DFT results

Q: What does PBEsol give for Zr₂WTaC₄ (space group P2/m)?
A: The DOS within ~0.2 eV of EF is 0.299 states/eV per atom, the modulus of rigidity (Hill average) is 210.3 GPa, the Hill-averaged Young's modulus is 511.7 GPa, the Poisson's ratio (Voigt–Reuss–Hill average) is 0.216, the speed of sound (longitudinal, polycrystalline) is 7.352 km s⁻¹ and the S-wave velocity of the polycrystalline material is 4.423 km s⁻¹.

Task: estimate the r²SCAN result for Zn₂CdMgSe₄ (space group P4̄2m).
Answer: V/N 25.1 Å^3/atom

Task: estimate the LDA result for ZnNiAgSr (space group R3m) (lattice fixed to that of SrIrNiZn).
Answer: DOS within ~0.2 eV of EF 0.467 states/eV per atom and average electron speed at the Fermi level 4.865 10⁵ m/s

Task: estimate the HSE06 result for AgSnGaF6 (space group P3) (+3% biaxial strain in the (0001) plane).
Answer: computed electronic band gap 5.00 eV

Task: estimate the Stillinger-Weber (force field) result for HgCd₅S₄Te₂ (space group P3m1).
Answer: frequency of the lowest Γ-point optical mode (negative values denote imaginary frequencies) 31.74 cm⁻¹

Task: estimate the B3PW91 result for ordered Sn₀.₁₂₅Si₀.₈₇₅ (space group Amm2).
Answer: computed min. direct gap 1.423 eV

Task: estimate the PBEsol result for Ni₂PdPtSi₂ (space group P4mm) ([001] axis strained uniaxially by -0.8%).
Answer: computed electronic band gap 0.00 eV

Task: estimate the PBEsol result for Cd₂ZnMgTe₄ (space group Cm) (+3% biaxial strain parallel to (010)).
Answer: energy difference ΔE with respect to the unstrained lattice 12.65 meV/atom and average of the two in-plane principal stresses (tension taken as positive) 2.072 GPa